DFT-r2SCAN gives the Sb_P defect in HfZrAsP (P63mc, #186) (on 1 of 8 sublattice sites) a unit-cell parameter a of 3.774 Å, a cell parameter along the c axis of 12.67 Å, an average nearest-neighbor distance at the 6-coordinate dopant site of 2.783 Å and a lattice volume change on a per-atom basis of 2.329 %.
DFT-HSE06 predicts that the (11-20) surface plane of Ti2PtNiAl2 (P-6m2, #187) (8.7 Å thick film) has an electron work function of 4.78 eV.
PBEsol+SOC gives the (100) surface plane of UNCl (P4/nmm, #129) (11.4 Å thick film) (remark: doubtful) a theoretical band gap E_g of 0.00 eV.
DFT-PBEsol gives the (010) surface plane of BaLa5Sb6 (C2/m, #12) (20.8 Å thick film) (remark: doubtful: the cells may differ in a second way, such as a distortion that only some of them made, so their differences needn't come from the stated change) a γ_surf of 0.93 J/m².